Relaxed structures from a DFT study of Al on Si's site at the Si core of the 90° Shockley partial in SiC (F-43m)

They can include metastable forms and reference structures, such as a clean host or a free molecule. Learned potentials proposed many of the starting structures, and made any amorphous part.

Carriers that the clean core traps (288 C and 288 Si atoms, charge -2), relaxed in r2SCAN:
576
Lattice="15.0888 -15.1411 0.0158 16.9147 15.1411 -0.0209 0 0 12.3218" pbc="T T T"
C 8.442 -7.881 0.016
Si 15.604 -7.251 0.006
C 15.641 -5.366 0.006
C 20.923 -5.38 0.006
Si 22.695 -4.784 0.023
Si 6.603 -4.695 0.01
Si 17.426 -4.73 0.004
C 22.75 -2.899 0.024
C 27.844 -2.918 0.006
C 6.526 -2.802 0.006
C 12.196 -2.826 0.001
C 17.535 -2.845 0.002
Si 2.875 -2.196 0.01
Si 14.034 -2.2 0.003
C 2.615 -0.308 0.031
C 14.298 -0.316 0.004
Si 0.81 0.322 0.002
Si 6.053 0.361 0.016
C 16.284 2.213 -0.001
C 27.265 2.157 0.004
Si 18.083 2.842 -0.005
Si 29.04 2.831 -0.008
Si 12.831 2.893 0.001
C 18.158 4.737 0.001
C 23.549 4.684 0.028
C 12.87 4.762 0.006
Si 25.349 5.334 0.004
Si 14.635 5.373 0.003
Si 19.952 5.355 0.004
C 9.339 7.241 -0.002
C 14.638 7.254 0.006
C 19.969 7.256 0.002
Si 11.105 7.849 0.02
Si 16.403 7.886 0
Si 21.758 7.889 0.006
C 11.081 9.713 0.048
C 16.364 9.775 -0.005
C 21.732 9.792 -0.005
Si 12.827 10.353 0.005
Si 18.129 10.408 -0.008
C 18.03 12.299 -0.016
Si 14.469 12.907 -0.019
Si 10.919 0.492 0.139
Si 23.538 2.758 0.064
Si 24.518 -2.323 0.171
C 25.056 -0.499 0.606
Si 8.821 0.5 1.166
C 26.59 -0.495 1.315
C 9.41 -2.735 1.449
C 13.05 -12.936 1.545
Si 14.812 -12.293 1.548
C 14.736 -10.406 1.547
C 20.03 -10.366 1.53
Si 11.128 -9.802 1.55
Si 16.503 -9.768 1.547
C 11.128 -7.888 1.546
C 16.488 -7.885 1.545
C 21.774 -7.882 1.538
Si 12.927 -7.252 1.548
Si 18.257 -7.247 1.543
C 12.964 -5.355 1.548
C 18.288 -5.368 1.544
C 7.55 -5.298 1.547
Si 9.369 -4.662 1.51
Si 14.769 -4.728 1.545
Si 20.06 -4.749 1.546
C 20.146 -2.868 1.54
C 14.878 -2.839 1.548
Si 11.341 -2.153 1.526
Si 16.693 -2.203 1.541
C 22.171 -0.38 1.49
C 16.939 -0.317 1.527
Si 18.76 0.313 1.498
Si 30.172 0.312 1.509
C 3.26 2.229 1.532
C 13.653 2.219 1.542
C 18.964 2.203 1.529
C 8.451 2.316 1.466
Si 15.432 2.847 1.541
Si 20.793 2.806 1.533
Si 4.983 2.905 1.516
Si 10.206 2.943 1.526
C 15.5 4.737 1.543
C 20.849 4.713 1.543
C 26.242 4.666 1.538
C 10.222 4.794 1.539
Si 6.697 5.403 1.508
Si 11.994 5.377 1.546
Si 17.28 5.367 1.541
C 17.293 7.261 1.541
C 22.668 7.254 1.548
Si 13.75 7.87 1.547
Si 19.074 7.891 1.54
C 13.714 9.748 1.548
C 19.042 9.789 1.535
Si 15.463 10.393 1.536
Si 20.823 10.431 1.534
C 15.37 12.28 1.523
Si 17.109 12.93 1.522
C 16.886 14.822 1.517
Si 23.544 -7.293 1.551
Si 7.544 -7.231 1.557
C 23.54 -5.445 1.56
Si 25.289 -4.839 1.625
C 3.825 -2.812 1.554
Si 21.917 -2.269 1.554
Si 26.962 -2.331 1.554
Si 5.613 -2.145 1.568
C 5.336 -0.256 1.612
C 11.763 -0.299 1.591
Si 3.482 0.344 1.562
Si 13.509 0.326 1.562
Si 26.263 2.73 1.551
Si 22.654 5.331 1.567
C 11.99 7.242 1.557
C 25.261 -2.995 1.715
C 24.381 2.109 1.656
Si 23.915 0.234 1.868
C 9.098 -0.278 2.894
Si 8.605 -2.107 3.022
C 29.278 -0.337 3.009
Si 21.335 0.271 3.019
Si 27.399 0.265 2.962
Si 7.581 2.946 3.014
C 7.58 4.801 3.042
C 15.713 -12.926 3.087
Si 17.464 -12.284 3.091
C 12.048 -10.423 3.087
C 17.393 -10.402 3.086
Si 13.831 -9.78 3.086
Si 19.148 -9.758 3.081
C 8.441 -7.884 3.095
C 13.82 -7.889 3.085
C 19.129 -7.887 3.083
Si 15.603 -7.253 3.085
Si 20.892 -7.271 3.08
Si 10.236 -7.229 3.083
C 15.642 -5.367 3.085
C 20.9 -5.415 3.086
C 10.257 -5.305 3.071
Si 22.664 -4.843 3.093
Si 12.08 -4.705 3.086
Si 17.426 -4.73 3.083
Si 6.655 -4.638 3.093
C 22.673 -3.018 3.09
C 27.847 -2.904 3.101
C 12.165 -2.808 3.097
C 17.533 -2.848 3.081
C 6.645 -2.67 3.091
Si 2.868 -2.198 3.087
Si 14.027 -2.192 3.091
Si 19.319 -2.22 3.078
C 2.623 -0.306 3.086
C 14.303 -0.312 3.113
C 19.546 -0.333 3.057
Si 0.822 0.324 3.069
Si 10.875 0.346 3.092
Si 16.108 0.32 3.087
C 11.019 2.238 3.061
C 16.29 2.212 3.079
C 21.659 2.16 3.096
C 27.24 2.163 3.063
C 5.823 2.351 3.067
Si 18.089 2.841 3.074
Si 29.028 2.821 3.059
Si 12.797 2.851 3.077
C 12.851 4.735 3.085
C 18.163 4.737 3.079
C 23.547 4.684 3.128
Si 25.349 5.329 3.085
Si 9.345 5.397 3.074
Si 14.624 5.36 3.083
Si 19.959 5.358 3.082
C 14.632 7.244 3.085
C 9.338 7.251 3.083
C 19.978 7.267 3.079
Si 11.108 7.845 3.103
Si 16.399 7.881 3.08
Si 21.772 7.904 3.084
C 11.09 9.699 3.13
C 16.361 9.771 3.076
C 21.763 9.83 3.074
Si 12.826 10.356 3.094
Si 18.126 10.406 3.073
C 18.026 12.297 3.063
Si 14.464 12.916 3.055
Si 6.018 0.5 3.215
Si 23.528 2.76 3.185
Si 24.352 -2.347 3.268
C 23.846 -0.514 3.73
Si 8.112 0.508 4.25
C 22.305 -0.5 4.404
C 26.733 -0.382 4.547
C 8.44 2.32 4.55
C 13.036 -12.939 4.62
Si 14.806 -12.299 4.626
C 14.732 -10.41 4.627
C 20.029 -10.363 4.63
Si 11.146 -9.779 4.629
Si 16.501 -9.771 4.626
C 11.137 -7.875 4.623
C 16.485 -7.888 4.626
C 21.776 -7.88 4.621
Si 18.254 -7.251 4.623
Si 23.545 -7.283 4.638
Si 7.544 -7.231 4.637
Si 12.932 -7.247 4.624
C 12.969 -5.355 4.622
C 18.283 -5.375 4.625
C 23.542 -5.429 4.645
C 7.55 -5.301 4.632
Si 20.054 -4.762 4.623
Si 9.366 -4.665 4.622
Si 14.772 -4.728 4.625
C 20.132 -2.89 4.621
C 3.808 -2.83 4.622
C 14.885 -2.844 4.625
C 9.403 -2.737 4.62
Si 21.9 -2.325 4.612
Si 26.957 -2.273 4.631
Si 16.695 -2.203 4.621
Si 5.578 -2.146 4.628
C 16.942 -0.318 4.623
Si 3.42 0.336 4.645
Si 13.445 0.337 4.646
Si 18.741 0.317 4.605
Si 30.151 0.309 4.569
C 3.253 2.229 4.621
C 13.642 2.221 4.622
C 18.953 2.208 4.618
Si 15.43 2.844 4.619
Si 20.774 2.821 4.621
Si 26.334 2.808 4.636
Si 4.979 2.91 4.619
Si 10.199 2.898 4.599
C 15.498 4.735 4.622
C 20.842 4.723 4.627
C 26.277 4.711 4.621
C 10.217 4.766 4.61
Si 22.646 5.342 4.647
Si 6.699 5.401 4.594
Si 11.988 5.367 4.627
Si 17.279 5.364 4.619
C 11.988 7.234 4.639
C 17.292 7.257 4.62
C 22.665 7.261 4.629
Si 13.75 7.864 4.627
Si 19.072 7.886 4.619
C 13.716 9.741 4.627
C 19.038 9.782 4.613
Si 15.463 10.395 4.615
Si 20.817 10.422 4.613
C 15.369 12.286 4.601
Si 17.11 12.931 4.6
C 16.888 14.824 4.582
Si 25.298 -4.827 4.684
C 25.276 -2.975 4.74
Si 11.3 -2.155 4.653
C 5.164 -0.282 4.681
C 11.58 -0.27 4.695
C 24.554 2.142 4.741
Si 24.985 0.261 4.953
C 7.826 -0.283 5.961
Si 21.508 0.262 6.05
Si 8.325 -2.138 6.094
C 19.636 -0.336 6.103
C 29.36 -0.34 6.124
Si 27.564 0.264 6.08
C 21.69 2.161 6.138
C 5.874 2.257 6.144
Si 7.591 2.932 6.103
C 7.579 4.789 6.128
Si 9.346 5.385 6.149
C 18.03 12.299 6.144
Si 14.469 12.907 6.142
C 15.707 -12.927 6.169
Si 17.457 -12.283 6.171
C 12.052 -10.416 6.17
C 17.393 -10.397 6.167
Si 13.833 -9.776 6.169
Si 19.146 -9.74 6.162
C 8.442 -7.881 6.177
C 13.82 -7.884 6.167
C 19.134 -7.869 6.164
Si 15.604 -7.251 6.167
Si 20.902 -7.252 6.162
Si 10.239 -7.24 6.164
C 15.641 -5.366 6.167
C 20.923 -5.38 6.167
C 10.27 -5.33 6.151
Si 22.695 -4.784 6.184
Si 6.603 -4.695 6.171
Si 12.091 -4.714 6.163
Si 17.426 -4.73 6.165
C 22.75 -2.899 6.185
C 27.844 -2.918 6.167
C 6.526 -2.802 6.166
C 12.196 -2.826 6.162
C 17.535 -2.845 6.163
Si 2.876 -2.196 6.171
Si 14.034 -2.2 6.164
Si 19.33 -2.217 6.153
C 2.615 -0.308 6.192
C 14.298 -0.316 6.165
Si 0.81 0.322 6.163
Si 16.097 0.323 6.153
Si 6.053 0.361 6.176
C 16.284 2.213 6.16
C 27.265 2.157 6.165
C 11.075 2.342 6.155
Si 18.083 2.842 6.156
Si 23.538 2.758 6.225
Si 29.04 2.831 6.153
Si 12.831 2.894 6.162
C 18.158 4.737 6.162
C 23.549 4.684 6.189
C 12.87 4.762 6.167
Si 25.349 5.334 6.165
Si 14.635 5.373 6.164
Si 19.952 5.355 6.165
C 9.339 7.241 6.159
C 14.638 7.255 6.167
C 19.969 7.256 6.163
Si 11.105 7.849 6.181
Si 16.403 7.886 6.16
Si 21.758 7.889 6.167
C 11.081 9.713 6.208
C 16.364 9.775 6.156
C 21.732 9.792 6.156
Si 12.827 10.353 6.166
Si 18.129 10.409 6.152
Si 24.518 -2.323 6.332
Si 10.92 0.492 6.3
C 25.056 -0.499 6.767
Si 8.821 0.5 7.326
C 26.59 -0.495 7.476
C 9.41 -2.735 7.61
C 8.451 2.316 7.627
C 13.05 -12.936 7.706
Si 14.812 -12.293 7.709
C 14.736 -10.407 7.708
C 20.03 -10.367 7.691
Si 11.128 -9.802 7.711
Si 16.503 -9.768 7.708
C 11.128 -7.888 7.707
C 16.488 -7.885 7.706
C 21.774 -7.882 7.699
Si 12.927 -7.252 7.709
Si 23.544 -7.293 7.712
Si 7.544 -7.231 7.718
Si 18.257 -7.246 7.704
C 12.964 -5.355 7.708
C 18.288 -5.368 7.705
C 23.54 -5.445 7.72
C 7.55 -5.298 7.708
Si 9.369 -4.662 7.671
Si 14.769 -4.728 7.706
Si 20.06 -4.749 7.707
C 20.146 -2.868 7.701
C 3.825 -2.812 7.715
C 14.878 -2.839 7.709
Si 21.917 -2.269 7.715
Si 26.962 -2.331 7.715
Si 11.342 -2.153 7.687
Si 16.693 -2.203 7.702
Si 5.613 -2.145 7.729
C 22.171 -0.38 7.651
C 16.939 -0.317 7.688
Si 3.482 0.344 7.723
Si 13.509 0.326 7.723
Si 18.76 0.313 7.659
Si 30.172 0.312 7.67
C 3.26 2.229 7.693
C 13.653 2.219 7.703
C 18.964 2.203 7.69
Si 26.263 2.73 7.712
Si 15.432 2.847 7.702
Si 20.793 2.806 7.694
Si 4.983 2.905 7.677
Si 10.205 2.943 7.687
C 15.5 4.738 7.704
C 20.849 4.713 7.704
C 26.242 4.666 7.699
C 10.222 4.794 7.7
Si 22.654 5.331 7.728
Si 6.697 5.403 7.669
Si 11.994 5.377 7.706
Si 17.28 5.367 7.702
C 11.99 7.242 7.718
C 17.293 7.261 7.702
C 22.668 7.254 7.709
Si 13.75 7.87 7.708
Si 19.074 7.891 7.701
C 13.714 9.748 7.709
C 19.042 9.789 7.696
Si 15.463 10.393 7.697
Si 20.823 10.431 7.695
C 15.37 12.28 7.683
Si 17.109 12.93 7.683
C 16.886 14.822 7.678
Si 25.289 -4.839 7.786
C 5.336 -0.256 7.773
C 11.763 -0.299 7.752
C 24.381 2.109 7.817
C 25.261 -2.995 7.876
Si 23.915 0.234 8.029
C 9.098 -0.278 9.055
Si 27.399 0.265 9.123
C 15.713 -12.926 9.248
C 12.048 -10.423 9.248
C 17.393 -10.402 9.247
Si 13.831 -9.78 9.247
Si 19.148 -9.758 9.242
C 13.82 -7.889 9.246
C 19.128 -7.887 9.244
Si 15.603 -7.253 9.246
Si 20.892 -7.271 9.241
Si 10.236 -7.229 9.244
C 15.642 -5.367 9.246
C 20.9 -5.415 9.247
C 10.257 -5.305 9.232
Si 12.08 -4.705 9.247
Si 17.426 -4.73 9.244
C 17.533 -2.848 9.242
Si 2.868 -2.198 9.248
Si 19.319 -2.22 9.239
Si 8.605 -2.107 9.183
C 2.623 -0.306 9.247
C 19.546 -0.333 9.218
C 29.277 -0.337 9.17
Si 0.822 0.324 9.23
Si 16.108 0.32 9.248
Si 21.335 0.271 9.18
C 11.019 2.238 9.222
C 16.29 2.212 9.24
C 27.24 2.163 9.224
C 5.823 2.351 9.229
Si 18.089 2.841 9.235
Si 29.028 2.821 9.22
Si 7.581 2.946 9.175
Si 12.797 2.851 9.238
C 12.851 4.735 9.246
C 18.163 4.737 9.24
C 7.58 4.801 9.203
Si 25.349 5.33 9.246
Si 9.345 5.397 9.235
Si 14.624 5.36 9.244
Si 19.959 5.359 9.243
C 14.632 7.244 9.246
C 9.338 7.252 9.244
C 19.979 7.267 9.24
Si 16.399 7.881 9.241
Si 21.772 7.905 9.245
C 16.361 9.771 9.237
C 21.763 9.83 9.235
Si 18.126 10.406 9.234
C 18.026 12.297 9.224
Si 14.464 12.916 9.216
Si 17.464 -12.284 9.252
C 8.441 -7.884 9.256
Si 22.664 -4.843 9.254
Si 6.655 -4.638 9.254
C 22.673 -3.018 9.251
C 27.847 -2.904 9.262
C 12.165 -2.808 9.258
C 6.645 -2.67 9.252
Si 14.027 -2.192 9.253
C 14.304 -0.312 9.274
Si 10.875 0.346 9.253
C 21.659 2.16 9.257
Si 23.528 2.76 9.346
C 23.547 4.684 9.289
Si 11.108 7.845 9.264
C 11.09 9.698 9.291
Si 12.826 10.356 9.255
Si 24.352 -2.347 9.429
Si 6.017 0.5 9.376
C 23.846 -0.514 9.891
Si 8.111 0.508 10.41
C 22.305 -0.5 10.565
C 26.733 -0.382 10.708
Si 30.151 0.309 10.73
C 8.44 2.32 10.71
C 16.888 14.824 10.743
C 13.036 -12.939 10.781
Si 14.806 -12.299 10.787
C 14.732 -10.41 10.788
C 20.029 -10.363 10.791
Si 11.146 -9.779 10.79
Si 16.501 -9.771 10.787
C 11.137 -7.875 10.784
C 16.485 -7.888 10.787
C 21.776 -7.88 10.782
Si 18.254 -7.251 10.784
Si 23.545 -7.283 10.799
Si 7.544 -7.231 10.798
Si 12.932 -7.247 10.784
C 12.969 -5.355 10.783
C 18.283 -5.375 10.786
C 23.542 -5.428 10.806
C 7.55 -5.301 10.793
Si 20.054 -4.762 10.784
Si 25.298 -4.827 10.845
Si 9.366 -4.665 10.783
Si 14.772 -4.728 10.786
C 20.132 -2.89 10.782
C 3.808 -2.83 10.783
C 14.885 -2.844 10.786
C 9.403 -2.737 10.781
Si 21.9 -2.325 10.773
Si 26.957 -2.273 10.792
Si 11.3 -2.155 10.814
Si 16.695 -2.203 10.782
Si 5.578 -2.146 10.789
C 5.163 -0.282 10.842
C 16.942 -0.318 10.784
Si 3.419 0.336 10.806
Si 13.445 0.337 10.807
Si 18.741 0.317 10.766
C 3.253 2.229 10.782
C 13.642 2.221 10.783
C 18.953 2.208 10.779
Si 15.43 2.844 10.779
Si 20.774 2.821 10.782
Si 26.334 2.808 10.797
Si 4.979 2.91 10.78
Si 10.199 2.898 10.76
C 15.498 4.735 10.783
C 20.842 4.723 10.788
C 26.277 4.711 10.782
C 10.217 4.766 10.771
Si 22.647 5.342 10.808
Si 6.699 5.401 10.755
Si 11.988 5.367 10.788
Si 17.279 5.364 10.78
C 11.988 7.234 10.8
C 17.292 7.257 10.781
C 22.665 7.261 10.79
Si 13.75 7.864 10.788
Si 19.072 7.886 10.78
C 13.716 9.741 10.788
C 19.038 9.782 10.774
Si 15.463 10.395 10.776
Si 20.817 10.422 10.774
C 15.369 12.286 10.762
Si 17.11 12.931 10.761
C 25.276 -2.975 10.901
C 11.58 -0.27 10.856
C 24.554 2.142 10.902
Si 24.985 0.26 11.114
C 7.826 -0.283 12.122
Si 21.508 0.262 12.211
Si 27.564 0.264 12.241
C 15.707 -12.927 12.33
Si 17.457 -12.283 12.332
C 12.052 -10.416 12.331
C 17.393 -10.397 12.328
Si 13.833 -9.776 12.33
Si 19.146 -9.74 12.323
C 13.82 -7.884 12.328
C 19.134 -7.869 12.325
Si 20.902 -7.252 12.323
Si 10.239 -7.24 12.325
C 10.27 -5.33 12.312
Si 12.091 -4.714 12.324
Si 19.33 -2.217 12.314
Si 8.325 -2.138 12.255
C 19.636 -0.336 12.264
C 29.36 -0.34 12.285
Si 16.097 0.323 12.314
C 21.69 2.161 12.299
C 5.874 2.257 12.305
C 11.075 2.342 12.315
Si 7.591 2.933 12.263
C 7.579 4.789 12.289
Si 9.346 5.385 12.31
